Simulation summary

compound; space group; system; functional; result
Mg4SnSiO8; P3m1; -; rigid-ion Morse (force field); lowest optical phonon frequency at Γ (imaginary shown as negative) -64.94 1/cm
HfNbWC2; R3m; -; SevenNet-0 (machine-learned potential); V/N 13.4 Å3/atom
LaAuMgSb2; P3m1; -; DFT-PBEsol; V/N 29.2 Å3/atom
CoNi7; Fm-3m; -; DFT (r2SCAN); formation enthalpy 0.00 eV atom⁻¹
MnP-type tungsten monophosphide; Pnma; +1% biaxial strain in the (010) plane; hybrid DFT (HSE06); "D(E) averaged from about 0.2 eV below to about 0.2 eV above E_F 0.289 states/eV per atom; energy difference ΔE with respect to the unstrained lattice 5.020 meV atom⁻¹; direction-averaged in-plane stress σ_ip (positive for tension) 5.358 GPa"
dititanium monoxide; P42/mnm; -; DFT-PBEsol; V/N 12.0 Å3/atom
NaAgCdSnO4; I-4; -; DFT-PBEsol; formation enthalpy -1.11 eV atom⁻¹
Mg3Cu6Al2Ga; C2/m; -; PET-OMAD-S (machine-learned potential); V/N 13.8 Å3/atom